First-principles data

bare Mo(110) versus AlN(0001), with NH$_{2}$ on three in four of the top Al atoms and NH$_{3}$ on the rest, initial uptake of MoO2Cl2 after the inhibitor bis(dimethylamino)dimethylsilane (100 Pa; a layer with a one-molecule gap in each cell wherever it stays), at 10 Pa precursor
functional: transition-state theory on optB88-vdW//r2SCAN+rVV10 (no better than guessing on published processes)
remark: r2SCAN+rVV10 missed its lab check on sticking probabilities; first steps on ideal surfaces, not a film's selectivity; the limits are for a further step that takes 1 s or no time; this approach missed its lab check on selectivity; uptake on AlN is rough; uptake on Mo(110) is rough
lower limit of log10 of the uptake rate on Mo(110) over that on AlN (250 °C): 3.0
lower limit of log10 of the uptake rate on Mo(110) over that on AlN (400 °C): 3.7
lower limit of log10 of the uptake rate on Mo(110) over that on AlN (550 °C): 4.0
upper limit of log10 of the uptake rate on Mo(110) over that on AlN (250 °C): 6.0
upper limit of log10 of the uptake rate on Mo(110) over that on AlN (400 °C): 5.9
upper limit of log10 of the uptake rate on Mo(110) over that on AlN (550 °C): 5.9